We ran SevenNet-l3i5 (machine-learned potential) on AgW4 (I4/m) (remark: without LO-TO splitting) and found that its top zone-centre optical mode is 197 cm^-1. We ran PBEsol on Cu2PbSnSeTe3 (Ama2) (remark: doubtful) and found that its effective mass of electrons is 0.51 m₀. When Cu3NiPt2 (C2/m) is calculated with EAM (force field), the B_0 is 176 GPa. When ordered In0.25Al0.75Sb0.625As0.375 (P3m1) (-1.5% biaxial strain in the (0001) plane) is calculated with M06-SX, the calculated E_g is 0.47 eV. We ran HSEsol on AsLa2O8P (I-4) and found that its calculated E_g is 6.38 eV. We ran mBEEF on GeTe (Pmma) and found that its near-Fermi-level density of states (DOS, window half-width ≈ 0.2 eV) is 0.196 states/eV per atom and its mean carrier speed at the Fermi energy is 4.697 10⁵ m/s. When Eu2MgZnAl6 (C222) (+3% biaxial strain in the (100) plane) is calculated with optB86b-vdW+U, the degree of spin polarisation around E_F is -0.05 % and the highest spin moment of any atom is 6.738 μB. We ran SevenNet-l3i5 (machine-learned potential) on CoNiCu3 (Imm2) and found that its B_0 is 199 GPa. We ran LDA on germanium (Ge) (P6_3/mmc) and found that its near-Fermi-level density of states (DOS, window half-width ≈ 0.2 eV) is 0.441 states/eV per atom and its mean carrier speed at the Fermi energy is 12.68 10⁵ m/s. We ran r2SCAN on Cs3O2S2V (Imm2) (remark: doubtful) and found that its hole effective mass m_h* harmonically averaged over directions is 1.983 m₀. When PtS4Sn (P2/c) is calculated with HSE06, the relative energy E_rel (reference: Imma ordering) is -9.463 meV per atom. When CHN5O3 (Cc) (-1.6% uniaxial strain along [001]) is calculated with HSE06+D3, the calculated min. direct gap is 4.873 eV. We ran DD-r²SCANH+SOC on C6H4BrN3 (Fdd2) and found that its calculated E_g is 4.91 eV. We ran r2SCAN on ordered Mo0.5W0.5CuRh (Imm2) and found that its near-Fermi-level density of states (DOS, window half-width ≈ 0.2 eV) is 0.960 states/eV per atom. We ran SevenNet-0 (machine-learned potential) on Fe6CoPt2Mn (P4mm) and found that its lowest optical phonon frequency at Γ (imaginary shown as negative) is 55.33 cm^-1. We ran MS2 on CaFeN2Sr (C2/m) and found that its highest spin moment of any atom is 2.662 μB. When Mo2PtSe4Te2 (P-6m2) is calculated with HSE06+D3(BJ), the calculated E_g is 0.00 eV. When BeCdHgSe3 (P3m1) (-1% biaxial strain in the (0001) plane) is calculated with PET-OMat-S (machine-learned potential), the E(ε) − E(0) is 1.262 meV per atom and the mean in-plane stress (negative in compression) is -0.789 GPa. When InMnNi6 (P4/mmm) is calculated with HSE06 (remark: doubtful: it includes the strain energy of another functional's geometry), the heat of formation is -0.18 eV/atom. When ordered Zr0.75Ti0.25As (P3m1) is calculated with PET-OMAD-S (machine-learned potential) (remark: without LO-TO splitting), the top zone-centre optical mode is 286 cm^-1. We ran r2SCAN on F6InSb (R-3) (-1.5% biaxial strain in the (0001) plane) and found that its relative change in the (0001) interplanar spacing is 1.087 %. We ran N12 on Ti4N3 (I4/mmm) and found that its calculated E_g is 0.00 eV. We ran rev-vdW-DF2 on L10 AuCu (P4/mmm) and found that its calculated E_g is 0.00 eV. When F6HgPt (R-3) is calculated with MACE-MPA-0 (machine-learned potential) (remark: without LO-TO splitting), the top zone-centre optical mode is 561 cm^-1. When CCrN2Ti2 (Fmm2) (at 12 GPa) is calculated with HSE06, the near-Fermi-level density of states (DOS, window half-width ≈ 0.4 eV) is 0.176 states/eV per atom and the highest spin moment of any atom is 2.358 μB. We ran HSE06+D3 on InSiTe3 (P-31m) and found that its a is 7.050 Å, its cell length c is 7.293 Å, its density ρ is 5.561 g/cm3, its ⟨d_NN⟩ is 2.561 Å, its shortest Te–neighbor distance in the first coordination shell is 2.501 Å and its largest Te–ligand distance in the first coordination shell is 2.501 Å. When AsB4P3 (Amm2) (on the lattice of B4P3Sb) is calculated with PBEsol, the Debye temperature from elastic wave velocities is 876.1 K. We ran MACE-MPA-0 (machine-learned potential) on Hf4Fe3Pt (P4/mmm) and found that its B_0 is 134 GPa. When BaV3O8 (C2/m) is calculated with HSE06, the magnetic moment is 0.08 Bohr magnetons per atom. When ClH3K2Pd (Amm2) is calculated with r2SCAN, the heat of formation is -0.71 eV/atom. When CsSbSn (P6_3mc) is calculated with vdW-DF-C09, the elastic stiffness c13 is 15.77 GPa, the elastic stiffness c33 is 41.00 GPa, the elastic stiffness c44 is 17.59 GPa, the Voigt-Reuss-Hill Poisson ratio ν_VRH is 0.264, the v_L (polycrystal) is 2.898 km s⁻¹ and the polycrystalline shear wave velocity is 1.641 km s⁻¹. We ran MACE-MPA-0 (machine-learned potential) on PdCu2Al3 (P4/mmm) (-0.8% biaxial strain in the (001) plane) and found that its cell volume per atom is 13.5 Å³ per atom.